Calculated properties

Q: What does GGA-PBE give for CaPb3S2Se2 (R-3m)?
A: The CBM effective mass is 0.18 mₑ.

Q: What does GFN1-xTB (tight binding) give for In₅Al₂N₇ (C2) (under biaxial strain of -0.8% in the (001) plane)?
A: The strain energy is 0.797 meV/atom and the avg. in-plane stress (+ = tension) is -1.008 GPa.

Q: What does WC give for In2ClBr (P4/mmm)?
A: The calculated direct gap Eg,dir is 1.022 eV.

Task: estimate the GGA-PBE result for HfMo₅CN₅ (P3m1) (under biaxial strain of -1.5% in the (0001) plane).
Answer: cell volume per atom 10.2 Å^3/atom

Q: What does SevenNet-0 (machine-learned potential) give for SrCaCu2Bi4 (P4mm)?
A: The ΔEf is -0.37 eV atom⁻¹.

Task: estimate the GGA-PBE result for fcc Pt.
Answer: electronic density of states near the Fermi level (within about 0.2 eV) 1.893 states/eV per atom, Fermi-surface average of vF 4.093 10⁵ m/s, arithmetic mean of the Voigt and Reuss shear moduli 56.84 GPa, Hill-averaged Young's modulus 158.6 GPa, c11 312.6 GPa and c12 222.7 GPa
In experiments on Pt (Fm-3m), the shear modulus is 60.9 GPa (fcc, 298 K, annealed), the Young's modulus is 168 GPa (fcc), the C11 is 346.7 GPa (single crystal, 300 K) and the C12 is 250.7 GPa (fcc, 298 K).

Q: What does r²SCAN give for Cd₂CrPO₆ (Cmcm)?
A: The largest on-site spin moment is 2.920 μB.

Q: What does SevenNet-0 (machine-learned potential) give for W₄MoN₅ (P-6m2) (under biaxial strain of -2% in the (0001) plane)?
A: The cell volume per atom is 10.1 Å^3/atom.

Task: estimate the HSE result for InGaO₃ (R-3) (-1.6% axial strain in the [1-100] direction).
Answer: calculated direct gap Eg,dir 3.260 eV
Measurements on unstrained InGaO3 (β-Ga2O3 type, C2/m) find a band gap of 3.3 eV (approximate).

Task: estimate the PET-OMat-S (machine-learned potential) result for Hf₂ZrSiO₈ (Cm) (2.5 GPa).
Answer: cell volume per atom 12.4 Å^3/atom

Task: estimate the PET-OMat-S (machine-learned potential) result for RuPdNiSi₆ (Imm2).
Answer: arithmetic mean of the Voigt and Reuss shear moduli 22.68 GPa, Hill-averaged Young's modulus 64.68 GPa, VRH Poisson's ratio 0.426, aggregate compressional wave velocity VP 5.690 km s⁻¹, polycrystalline transverse sound velocity 2.047 km s⁻¹ and θD from the mean sound velocity 281.9 K

Q: What does PBE+D3(BJ) give for Nb₃SnS₈ (Imm2)?
A: The ΔEf is -0.88 eV atom⁻¹.

Task: estimate the GGA-PBEsol result for Cs₂PdF₆ (Fm-3m) (-2% axial strain in the [111] direction).
Answer: strain energy 0.591 meV/atom and σ (uniaxial, tension positive) -0.393 GPa

Q: What does GFN1-xTB (tight binding) give for GeSi₉ (Imm2) (remark: without LO-TO splitting)?
A: The top zone-centre optical mode is 441 cm⁻¹.

Task: estimate the MACE-MPA-0 (machine-learned potential) result for 4H hexagonal Ag (ε = +1.5% along [1-100], all other strain components zero).
Answer: strain energy 1.430 meV/atom and σ (uniaxial, tension positive) 1.645 GPa

Q: What does GGA-PBE give for Y2Al3BN6 (P3m1)?
A: The cell volume per atom is 12.3 Å^3/atom.

Q: What does LAK give for CsBa₂PI₂ (P-6m2) (remark: doubtful)?
A: The directional harmonic mean hole mass ⟨1/mh*⟩⁻¹ is 3.350 mₑ.

Q: What does SevenNet-0 (machine-learned potential) give for Ta₅NbC₆ (P-6)?
A: The ΔEf is -0.20 eV atom⁻¹.

Q: What does GGA-PBEsol give for Au₃In₅Sn₃Sb (Amm2) (under biaxial strain of +1.5% in the (001) plane)?
A: The cell volume per atom is 25.8 Å^3/atom.

Task: estimate the PBE+D2 result for MnCoOS (Cm) (+2% axial strain in the [010] direction).
Answer: calculated band-gap energy 0.00 eV

Q: What does DFT-LDA give for 1T-PtSe₂ (under biaxial strain of -1.5% in the (0001) plane)?
A: The calculated band-gap energy is 0.00 eV.
In experiments on PtSe2 (1T, P-3m1), the band gap is 0.62 eV (film, bilayer, scanning tunneling spectroscopy).

Q: What does r²SCAN+rVV10 give for Ni₄GeSn (P-6m2) (2.5 GPa)?
A: The electronic density of states near the Fermi level (within about 0.2 eV) is 0.583 states/eV per atom.

Task: estimate the GGA-PBE result for HfTi₃Si₈ (Amm2) (-3% biaxial strain parallel to (100), zero out-of-plane strain).
Answer: calculated band-gap energy 0.00 eV

Task: estimate the revPBE+D3(BJ)-ATM result for ScSbO₄ (I-4).
Answer: B0 8 GPa